MnBiSbO6 (space group P-31c, trigonal) | r2SCAN+U | avg. Bader charge (Bi): 2.13 e | avg. Bader charge (Mn): 2.02 e | avg. Bader charge (Sb): 3.05 e | avg. Bader charge (O): -1.20 e
RbCuSe4 (rubidium copper selenide) (space group P212121, orthorhombic) | r2SCAN+rVV10 | avg. Bader charge (Rb): 0.81 e | avg. Bader charge (Cu): 0.39 e | avg. Bader charge (Se): -0.30 e
Mg-In-Sn compound Mg7In12Sn (space group R-3, rhombohedral) | r2SCAN meta-GGA | avg. Bader charge (Mg): 1.43 e | avg. Bader charge (In): -0.71 e | avg. Bader charge (Sn): -1.49 e
Ta-Mo compound TaMo3 (space group Cmmm, orthorhombic) | r2SCAN meta-GGA | avg. Bader charge (Ta): 0.60 e | avg. Bader charge (Mo): -0.20 e
Rb4Sr3UO8 (rubidium strontium uranium oxide) (space group R-3m, rhombohedral) | r2SCAN meta-GGA | avg. Bader charge (Rb): 0.81 e | avg. Bader charge (Sr): 1.55 e | avg. Bader charge (U): 2.89 e | avg. Bader charge (O): -1.35 e
MgAg7Zn2Sb2 (space group Cmmm) | r2SCAN meta-GGA | avg. Bader charge (Mg): 1.58 e | avg. Bader charge (Ag): -0.26 e | avg. Bader charge (Zn): 0.32 e | avg. Bader charge (Sb): -0.20 e
C7H8CuIN2O (space group P-1, triclinic) | r2SCAN+rVV10 | avg. Bader charge (N): -1.01 e | avg. Bader charge (H): 0.14 e | avg. Bader charge (Cu): 0.59 e | avg. Bader charge (C): 0.23 e | avg. Bader charge (O): -0.76 e | avg. Bader charge (I): -0.53 e
Na4U3MoN8 (sodium uranium molybdenum nitride) (space group R-3m, rhombohedral) | r2SCAN meta-GGA | avg. Bader charge (Na): 0.85 e | avg. Bader charge (U): 2.41 e | avg. Bader charge (Mo): 1.67 e | avg. Bader charge (N): -1.54 e
C6H4AgNO2 (space group P21/c, monoclinic) | r2SCAN+rVV10 | avg. Bader charge (Ag): 0.63 e | avg. Bader charge (C): 0.45 e | avg. Bader charge (O): -1.24 e | avg. Bader charge (N): -1.30 e | avg. Bader charge (H): 0.11 e
Si7C (space group P-43m) | r2SCAN meta-GGA | avg. Bader charge (Si): 0.35 e | avg. Bader charge (C): -2.43 e
Ba3N2 (barium nitride) (space group P-3m1, trigonal) | r2SCAN+rVV10 | avg. Bader charge (Ba): 1.14 e | avg. Bader charge (N): -1.71 e
Ga-Al compound Ga2Al5 (space group R-3m, rhombohedral) | r2SCAN meta-GGA | avg. Bader charge (Ga): -0.43 e | avg. Bader charge (Al): 0.17 e
Fe-Ir-Al compound FeIr2Al8 (space group Immm, orthorhombic) | r2SCAN meta-GGA | avg. Bader charge (Fe): -1.67 e | avg. Bader charge (Ir): -5.28 e | avg. Bader charge (Al): 1.53 e
BaAu2Sn2 (space group I4/mmm) | r2SCAN meta-GGA | avg. Bader charge (Ba): 1.33 e | avg. Bader charge (Au): -0.84 e | avg. Bader charge (Sn): 0.18 e
Y3Fe2Si4 (yttrium iron silicide) (space group C2/m, monoclinic) | r2SCAN meta-GGA | avg. Bader charge (Y): 1.62 e | avg. Bader charge (Fe): -0.37 e | avg. Bader charge (Si): -1.03 e
Sr2PbTiO6 (space group P21/c) | r2SCAN meta-GGA | avg. Bader charge (Sr): 1.63 e | avg. Bader charge (Pb): 2.14 e | avg. Bader charge (Ti): 2.34 e | avg. Bader charge (O): -1.29 e
Sc-Ni-Zn compound ScNi15Zn4 (space group P4/mmm, tetragonal) | r2SCAN meta-GGA | avg. Bader charge (Sc): 1.49 e | avg. Bader charge (Ni): -0.18 e | avg. Bader charge (Zn): 0.31 e
Y4Mg3Au10 (space group Cmce) | r2SCAN meta-GGA | avg. Bader charge (Y): 1.82 e | avg. Bader charge (Mg): 1.58 e | avg. Bader charge (Au): -1.20 e
Cd3ZnTe4 (cadmium zinc telluride) (space group I-42m, tetragonal) | r2SCAN+rVV10 | avg. Bader charge (Cd): 0.60 e | avg. Bader charge (Zn): 0.61 e | avg. Bader charge (Te): -0.60 e
Nb-Be compound Nb2Be17 (space group R-3m, rhombohedral) | r2SCAN meta-GGA | avg. Bader charge (Nb): 0.71 e
Sb3O7 (space group Imma, orthorhombic) | r2SCAN meta-GGA | avg. Bader charge (Sb): 2.90 e | avg. Bader charge (O): -1.24 e
Mg4Au5Sb (magnesium gold antimonide) (space group P4/mmm, tetragonal) | r2SCAN meta-GGA | avg. Bader charge (Mg): 1.63 e | avg. Bader charge (Au): -1.35 e | avg. Bader charge (Sb): 0.27 e
NaOH·H2O (space group Pbca, orthorhombic) | r2SCAN+rVV10 | avg. Bader charge (Na): 0.88 e | avg. Bader charge (O): -1.35 e | avg. Bader charge (H): 0.61 e
K3TmF6 (space group P21/c) | r2SCAN meta-GGA | avg. Bader charge (K): 0.90 e | avg. Bader charge (Tm): 2.33 e | avg. Bader charge (F): -0.84 e
Cs2AgHgCl6 (cesium silver mercury chloride) (space group I4/mmm, tetragonal) | r2SCAN+rVV10 | avg. Bader charge (Cs): 0.88 e | avg. Bader charge (Ag): 0.82 e | avg. Bader charge (Hg): 0.92 e | avg. Bader charge (Cl): -0.59 e
Hf3Bi2Te2 (hafnium bismuth telluride) (space group C2/m, monoclinic) | r2SCAN+rVV10 | avg. Bader charge (Hf): 1.46 e | avg. Bader charge (Bi): -1.17 e | avg. Bader charge (Te): -1.02 e
Sb2S6O21 (space group P-1) | r2SCAN+rVV10 | avg. Bader charge (Sb): 2.26 e | avg. Bader charge (S): 4.00 e | avg. Bader charge (O): -1.36 e
PbS (lead sulfide) (space group P63mc, hexagonal) | r2SCAN+rVV10 | avg. Bader charge (Pb): 1.03 e | avg. Bader charge (S): -1.03 e
C18H15IO2S (space group P21, monoclinic) | r2SCAN+rVV10 | avg. Bader charge (C): 0.07 e | avg. Bader charge (H): 0.06 e | avg. Bader charge (O): -1.20 e | avg. Bader charge (S): 0.22 e | avg. Bader charge (I): 0.11 e
Mg2ZnS3 (magnesium zinc sulfide) (space group Cc, monoclinic) | r2SCAN meta-GGA | avg. Bader charge (Mg): 1.67 e | avg. Bader charge (Zn): 0.97 e | avg. Bader charge (S): -1.44 e
AgAu6Ge (silver gold germanide) (space group P4/mmm, tetragonal) | r2SCAN meta-GGA | avg. Bader charge (Ag): 0.30 e | avg. Bader charge (Au): -0.13 e | avg. Bader charge (Ge): 0.47 e
Ta-Mo-Fe compound Ta6Mo3Fe (space group P21/m, monoclinic) | r2SCAN meta-GGA | avg. Bader charge (Ta): 0.41 e | avg. Bader charge (Mo): -0.58 e | avg. Bader charge (Fe): -0.73 e